First-principles data

Task: estimate the r2SCAN result for a neutral Sb-site vacancy (V_Sb) (next to 1 Al and 3 Ga) in Al₂Ga₄P₃Sb₃ (space group #6) (24 atoms per supercell, pure elements as reference) (remark: doubtful).
Answer: formation energy E_f 2.9 eV

Task: estimate the HSE03 result for Au4AgCu2 (space group Pbam).
Answer: DOS near EF (about ±0.4 eV) 0.264 states/eV per atom

Q: What does r2SCAN give for Au on the Rh site (Au_Rh) (next to 5 Rh and 7 Ru) in Rh₇Ru₅ (space group #10) (1 in every 14 substituted)?
A: The substitutional energy is 0.9 eV.

Q: What does r2SCAN+rVV10 give for Mn on the Si site (Mn_Si) (site 1 of 7) in 21R-SiC (space group #160) (3.57% Mn doping)?
A: The total magnetization of the cell is 3 μ_B and the largest atomic spin magnetic moment is 2.824 μ_B.